Calculated properties

amorphous InGaZnO4 (cooled at 270 K/ps), H atom (of a hydroxyl; nearest O at 0.976 and 1.85 Å; its O has In at 2.31 Å (which has 4 O), In at 2.40 Å (6 O), In at 2.46 Å (7 O), In at 2.57 Å (6 O)) at interstitial H (charge -1; as a hydroxyl; nearest metals Zn at 2.3 Å, In at 2.5 Å, In at 2.6 Å, In at 2.7 Å and In at 2.9 Å) by LAK on r2SCAN geometries (remark: such values missed their lab check, which had only other elements; a learned potential made the glass; metals trap two of the electrons, and in HSE06 such forms are almost never as stable as charge +1) => ²H quadrupole coupling constant C_Q 0.262 MHz, electric-field-gradient (EFG) asymmetry η 0.02
amorphous oxide with a metal composition of In:Ga:Zn = 2:1:1, H atom (of a hydroxyl; nearest O at 0.976 and 2.28 Å; its O has Ga at 1.96 Å (which has 4 O), Ga at 2.20 Å (5 O), In at 2.37 Å (5 O)) at interstitial H (charge -1; as a hydroxyl; nearest metals Ga at 2.5 Å, Ga at 2.6 Å, In at 2.8 Å, Ga at 3.1 Å and Ga at 3.1 Å) by LAK on r2SCAN geometries (remark: such values missed their lab check, which had only other elements; a learned potential made the glass; it may ionize in a larger cell; metals trap two of the electrons, and in HSE06 such forms are almost never as stable as charge +1; includes a lasting rearrangement of the glass) => ²H quadrupole coupling constant C_Q 0.270 MHz, electric-field-gradient (EFG) asymmetry η 0.01